First-principles data

We ran r²SCAN on a (1 0 3) slab of Tm5Co2Au in I4/mcm, No. 140 and found that its surface formation energy is 1.24 J/m².